Calculated properties

hexagonal Hf2 S1 (101̄0) [P6₃/mmc, No. 194], 8.8 Å film
functional: GGA-PBE
WF: 3.9 eV

Mo4 Ta1, (0001) surface slab, about 14 Å thick ({111} on the underlying cubic axes)
functional: GGA-PBEsol
WF: 4.1 eV

monoclinic C1 Ge3 Pb1 Si3 (010) [Cm, No. 8], 7.7 Å film
functional: LDA
WF: 4.1 eV

tetragonal Si1 Zr2 (101) [I4/mcm, No. 140], 4.1 Å film
functional: GGA-PBEsol
WF: 3.5 eV

S1 Se1 Sn2 Te2, atomically thin sheet
functional: r²SCAN+D3(BJ)
WF: 5.3 eV

tetragonal Cu1 O4 Sr2 (001) [I4/mmm, No. 139], 6.0 Å film
functional: GGA-PBE
WF: 3.4 eV

rhombohedral Nb1 S1 Te1 [R3m, No. 160], atomically thin sheet, 3 layers
functional: rSCAN
remark: doubtful
WF: 5.1 eV

B2 RuTi (110), 8.7 Å film
functional: revPBE
WF: 4.4 eV

cubic Ga3 Ti1 (111) [Pm3̄m, No. 221], 9.1 Å film
functional: LDA
WF: 4.4 eV

rhombohedral Co1 Ni1 Pt2 Si2 (112̄0) [R3m, No. 160], 7.7 Å film
functional: LDA
WF: 5.1 eV

MnP-type PdGe [Pnma], (001) surface, 6.3 Å film
functional: r²SCAN
WF: 4.5 eV

rhombohedral C2 Cr1 Ti1 (101̄0) [R3̄m, No. 166], 5.1 Å film
functional: GGA-PBE
remark: doubtful
WF: 4.3 eV

FePS3, neutral P-on-Fe antisite in a sheet, 30-atom cell
functional: GGA-PBEsol
WF: 4.6 eV

tetragonal Ge1 Mo1 Si1 (110) [I4mm, No. 107], 4.6 Å film
functional: GGA-PBEsol
WF: 4.3 eV

N1 Zr1, (101̄0) surface slab, about 8 Å thick, with Hf for the outermost Zr
functional: LDA
WF: 3.9 eV

Ga2SeS, neutral Ga vacancy (next to 1 Ga and 3 Se) in a sheet, 36-atom cell
functional: GGA-PBEsol
remark: doubtful
WF: 5.6 eV